* Cu2ZnSiSSe3 [Cm], (010) surface, 11.5 Å film: HSE06 theoretical band gap 2.20 eV